DFT results

We ran DFT (r2SCAN) on Sc2Mg2Rh (I4/mmm) and found that its interband ε2 at 3 eV is 12 and its interband ε2 at 5 eV is 7.5.
We ran DFT (r2SCAN) on AuCuSc (I4mm) and found that its interband ε2 at 3 eV is 11 and its interband ε2 at 5 eV is 9.3.
We ran DFT (r2SCAN) on Nb3Ta2B6 (Cmmm) and found that its interband ε2 at 0.5 eV is 66, its interband ε2 at 0.75 eV is 47, its interband ε2 at 1 eV is 33, its interband ε2 at 1.25 eV is 28, its interband ε2 at 1.5 eV is 25 and its interband ε2 at 2 eV is 19.
We ran DFT (r2SCAN) on Cu2LuLiAs2 (P-3m1) and found that its interband ε2 at 3 eV is 15 and its interband ε2 at 5 eV is 9.7.
When Sn10PtPd4 (R-3m) is calculated with DFT (r2SCAN), the interband ε2 at 0.5 eV is 47, the interband ε2 at 0.75 eV is 31, the interband ε2 at 1 eV is 20, the interband ε2 at 1.25 eV is 17, the interband ε2 at 1.5 eV is 22 and the interband ε2 at 2 eV is 31.
When Bi2Sn4Sb (R-3m) is calculated with r2SCAN+rVV10, the interband ε2 at 0.5 eV is 141, the interband ε2 at 0.75 eV is 215, the interband ε2 at 1 eV is 113, the interband ε2 at 1.25 eV is 67, the interband ε2 at 1.5 eV is 41 and the interband ε2 at 2 eV is 15.
We ran DFT (r2SCAN) on Ir7La4Ge6 (Im-3m) and found that its interband ε2 at 3 eV is 20 and its interband ε2 at 5 eV is 13.
When Mg4Pd2In (P63/mmc) is calculated with DFT (r2SCAN), the interband ε2 at 0.5 eV is 79, the interband ε2 at 0.75 eV is 43, the interband ε2 at 1 eV is 40, the interband ε2 at 1.25 eV is 33, the interband ε2 at 1.5 eV is 26 and the interband ε2 at 2 eV is 15.
We ran DFT (r2SCAN) on AgYLa4 (P4/mmm) and found that its interband ε2 at 3 eV is 8.8 and its interband ε2 at 5 eV is 3.5.
When CuTi3C (Pm-3m) is calculated with DFT (r2SCAN), the interband ε2 at 0.5 eV is 9.0, the interband ε2 at 0.75 eV is 19, the interband ε2 at 1 eV is 24, the interband ε2 at 1.25 eV is 20, the interband ε2 at 1.5 eV is 20 and the interband ε2 at 2 eV is 25.
When IrRhNiV (Pmmm) is calculated with DFT (r2SCAN), the interband ε2 at 0.5 eV is 49, the interband ε2 at 0.75 eV is 64, the interband ε2 at 1 eV is 68, the interband ε2 at 1.25 eV is 65, the interband ε2 at 1.5 eV is 65 and the interband ε2 at 2 eV is 54.
We ran DFT (r2SCAN) on In (P63/mmc) and found that its interband ε2 at 0.5 eV is 184, its interband ε2 at 0.75 eV is 102, its interband ε2 at 1 eV is 80, its interband ε2 at 1.25 eV is 42, its interband ε2 at 1.5 eV is 27 and its interband ε2 at 2 eV is 11.
When InCu6Ge (Pmm2) is calculated with DFT (r2SCAN), the interband ε2 at 0.5 eV is 80, the interband ε2 at 0.75 eV is 41, the interband ε2 at 1 eV is 26, the interband ε2 at 1.25 eV is 13, the interband ε2 at 1.5 eV is 8.2 and the interband ε2 at 2 eV is 7.9.
When Y2SeS (R-3m) is calculated with DFT (r2SCAN), the interband ε2 at 0.5 eV is 90, the interband ε2 at 0.75 eV is 22, the interband ε2 at 1 eV is 8.9, the interband ε2 at 1.25 eV is 14, the interband ε2 at 1.5 eV is 24 and the interband ε2 at 2 eV is 6.1.
We ran DFT (r2SCAN) on AuCu3Y4 (Pmm2) and found that its interband ε2 at 0.5 eV is 80, its interband ε2 at 0.75 eV is 51, its interband ε2 at 1 eV is 36, its interband ε2 at 1.25 eV is 30, its interband ε2 at 1.5 eV is 23 and its interband ε2 at 2 eV is 11.
When Al4Ga4Mg5 (I4/m) is calculated with DFT (r2SCAN), the interband ε2 at 3 eV is 15 and the interband ε2 at 5 eV is 2.7.
We ran DFT (r2SCAN) on hcp Hf and found that its interband ε2 at 0.5 eV is 5.8, its interband ε2 at 0.75 eV is 28, its interband ε2 at 1 eV is 46, its interband ε2 at 1.25 eV is 29, its interband ε2 at 1.5 eV is 24 and its interband ε2 at 2 eV is 26.
When Ta3TiSc4N8 (R-3m) is calculated with DFT (r2SCAN), the interband ε2 at 3 eV is 1.9 and the interband ε2 at 5 eV is 4.5.
We ran DFT (r2SCAN) on Au5CuMg6 (Cmmm) and found that its interband ε2 at 0.5 eV is 47, its interband ε2 at 0.75 eV is 25, its interband ε2 at 1 eV is 21, its interband ε2 at 1.25 eV is 26, its interband ε2 at 1.5 eV is 32 and its interband ε2 at 2 eV is 13.
We ran DFT (r2SCAN) on CuRhCaGe2 (I-4m2) and found that its interband ε2 at 3 eV is 10 and its interband ε2 at 5 eV is 6.6.
We ran DFT (r2SCAN) on Ti7NiC5 (Cmcm) and found that its interband ε2 at 3 eV is 16 and its interband ε2 at 5 eV is 10.
We ran DFT (r2SCAN) on Zn11Sc (I41/amd) and found that its interband ε2 at 0.5 eV is 77, its interband ε2 at 0.75 eV is 54, its interband ε2 at 1 eV is 42, its interband ε2 at 1.25 eV is 41, its interband ε2 at 1.5 eV is 39 and its interband ε2 at 2 eV is 46.
We ran DFT (r2SCAN) on NiPt2Se4 (Fd-3m) and found that its interband ε2 at 0.5 eV is 7.1, its interband ε2 at 0.75 eV is 23, its interband ε2 at 1 eV is 37, its interband ε2 at 1.25 eV is 34, its interband ε2 at 1.5 eV is 36 and its interband ε2 at 2 eV is 22.
We ran DFT (r2SCAN) on RhYGe3 (Pmn21) and found that its interband ε2 at 0.5 eV is 63, its interband ε2 at 0.75 eV is 53, its interband ε2 at 1 eV is 41, its interband ε2 at 1.25 eV is 36, its interband ε2 at 1.5 eV is 26 and its interband ε2 at 2 eV is 23.
When Al2Pd2La (I4/mmm) is calculated with DFT (r2SCAN), the interband ε2 at 0.5 eV is 88, the interband ε2 at 0.75 eV is 66, the interband ε2 at 1 eV is 26, the interband ε2 at 1.25 eV is 12, the interband ε2 at 1.5 eV is 7.3 and the interband ε2 at 2 eV is 7.7.
When AlZr2Sc (Cmcm) is calculated with DFT (r2SCAN), the interband ε2 at 0.5 eV is 66, the interband ε2 at 0.75 eV is 40, the interband ε2 at 1 eV is 35, the interband ε2 at 1.25 eV is 37, the interband ε2 at 1.5 eV is 28 and the interband ε2 at 2 eV is 21.
We ran DFT (r2SCAN) on PtSc6As2S3 (C2/m) and found that its interband ε2 at 3 eV is 7.0 and its interband ε2 at 5 eV is 8.9.
We ran DFT (r2SCAN) on Pt2Sc5As (I4/mcm) and found that its interband ε2 at 3 eV is 9.6 and its interband ε2 at 5 eV is 8.8.
We ran r2SCAN+rVV10 on NbHfS4 (P2/m) and found that its interband ε2 at 0.5 eV is 2.4, its interband ε2 at 0.75 eV is 0.98, its interband ε2 at 1 eV is 1.1, its interband ε2 at 1.25 eV is 2.0, its interband ε2 at 1.5 eV is 3.6 and its interband ε2 at 2 eV is 9.1.
When IrRh2Sc3 (P-3m1) is calculated with DFT (r2SCAN), the interband ε2 at 3 eV is 6.4 and the interband ε2 at 5 eV is 16.
When Gd5Si4 (Pnma) is calculated with DFT (r2SCAN), the interband ε2 at 3 eV is 13 and the interband ε2 at 5 eV is 9.4.
We ran DFT (r2SCAN) on Ga4Zn3CuLa2 (P-4m2) and found that its interband ε2 at 0.5 eV is 49, its interband ε2 at 0.75 eV is 35, its interband ε2 at 1 eV is 27, its interband ε2 at 1.25 eV is 20, its interband ε2 at 1.5 eV is 24 and its interband ε2 at 2 eV is 22.